First-principles data

* otherwise H-terminated Si(110), band of the bend of SiH bonded to two Cl and Si (the lower in wavenumber of 2 such; one mode per cell) at the reacting site after the step SiH2Cl2(g) → SiHCl2* + H* (at two bonded surface atoms (bare Si and bare Si)), 1.3 nm² cell: r²SCAN+rVV10 (remark: the product may have lower forms) harmonic wavenumber 755 cm-1, harmonic wavenumber with D in place of H 573 cm-1
* α-cristobalite SiO2(101) with 4.9 single silanols per nm², band of the symmetric C-H stretch of CH3 bonded to O (2 modes per cell) at the reacting site after the step O-H* + SiPh(OMe)3 → O-SiPh(OMe)2* + MeOH, 1.6 nm² cell: r²SCAN+rVV10 (remark: such values missed their lab check in r2SCAN+rVV10; the product may have lower forms) harmonic wavenumber (intensity-weighted mean) 3017 cm-1, anharmonic wavenumber (Morse estimate) 2888 cm-1, harmonic wavenumber with D in place of H 2160 cm-1